When MoRh₂Zn (110) (P4/mmm) (3.9 Å film) is calculated with HSE06 (remark: doubtful: the k-mesh, or the interpolation on it, may be too coarse), the workfunction is 4.6 eV. We ran HISS on a thin film exposing the (100) face of YMnSiN (about 7 Å thick (on the ordered crystal's own axes), with Ni for the outermost Mn) and found that its magnetic moment is 0.4 Bohr magnetons per atom. We ran PBEsol on SrMgZn3O5 (Cm) (remark: doubtful) and found that its hole effective mass (harmonic mean over directions) is 0.916 mₑ. We ran AM05 on SnGeSeTe (010) (R3m) (10.4 Å film) and found that its conduction band minimum below the vacuum level is 4.0 eV. When Al₆BAs₇ (R3m) is calculated with r2SCAN+rVV10, the computed largest gap near EF is 0.603 eV and the computed energy of the lowest unoccupied state relative to the highest occupied state is 0.603 eV. We ran r²SCAN on BaMo₂WSe₃ (P2₁/m) and found that its average distance d_avg from Mo to the 10 nearest atoms is 2.705 Å and its average distance d_avg from W to the 10 nearest atoms is 2.703 Å. When the (101) surface of MoCo8 (I4/mmm) (12.7 Å film) is calculated with PBEsol (remark: doubtful), the workfunction is 4.7 eV. We ran r²SCAN on W substituting for Ag in Ag (Fm-3m) (1 in 27) (remark: doubtful) and found that its DOS near EF (about ±0.4 eV) is 0.433 states/eV per atom.